Calculations on InP (+2.4% (001) biaxial strain) with SevenNet-l3i5+D3(BJ) (machine-learned potential) yield an energy relative to the unstrained cell of 10.58 meV/atom and a mean in-plane stress, positive in tension of 2.685 GPa.

With DFT-LDA, we obtain for wurtzite AlP (-3.6% biaxial strain parallel to (11-20), zero out-of-plane strain) a hole mass (harmonic mean over directions) of 0.527 m_e, an energy relative to the unstrained cell of 37.53 meV/atom and a mean in-plane stress, positive in tension of -8.755 GPa.

Calculations on CaCuOS in Pmmm with DFT (PBE) (remark: doubtful) yield a density of states within about 0.2 eV of the Fermi level of 0.251 states/eV per atom.

With r2SCAN meta-GGA, we obtain for D022 TiAl3 a lowest optical phonon at the zone centre (negative if imaginary) of 205.7 cm⁻¹.

With DFT (PBEsol), we obtain for K4AgAuP2 in C2/m (C2/m chemical order, 100% hetero-pairs) a lattice constant a of 7.540 Å, a lattice constant b of 9.724 Å, a lattice constant c of 5.933 Å, a density of 3.994 g/cm³ and a mean distance to the nearest neighbour of 2.855 Å.

Calculations on Mo4Se3Te5 in Pm (at 8 GPa) with r2SCAN+rVV10 (remark: doubtful: the average over energy may be far from the value at the Fermi level itself, and can even change the other way) yield a density of states within about 0.4 eV of the Fermi level of 0.298 states/eV per atom.

Calculations on an isolated sheet of Mo2SeS3 with r2SCAN meta-GGA yield a calculated smallest direct gap of 1.849 eV.

With PBE+U, we obtain for MnSnO3 in R-3 (on the lattice of MnGeO3) a largest spin moment on one atom of 4.599 μB.

Calculations on 4H-SnS2 in P6_3mc with optB88-vdW yield an elastic constant C33 of 35.56 GPa and an elastic constant C44 of 11.92 GPa.

In experiments on unstrained TiS2 (CdI2 type, P-3m1), the density is 3.242 g/cm³ (single crystal, measured density). In experiments on unstrained TiS2 (hexagonal, P-3m1), a = 3.408, c = 5.7 Å. Calculations on TiS2 in P-3m1 (+1.5% [11-20] uniaxial strain) with PBE+D3(BJ) yield a lattice constant a of 3.362 Å, a lattice constant c of 5.499 Å, a density of 3.425 g/cm³, a mean distance to the nearest neighbour of 2.405 Å, a shortest distance from S to its first shell of neighbours of 2.405 Å and a longest distance from S to its first shell of neighbours of 2.417 Å.

Calculations on SnGe2O6 in C222 (4 GPa) with DFT (PBE) yield a calculated smallest direct gap of 2.623 eV.

Calculations on Li2SnSi in P63/mmc (at 2 GPa) with DFT (PBEsol) yield a density of states within about 0.2 eV of the Fermi level of 0.366 states/eV per atom.